compound, symmetry, method, theoretical band gap [eV]
orthorhombic Al3AgLa2CaGe2, Amm2, DFT-r2SCAN, 0.00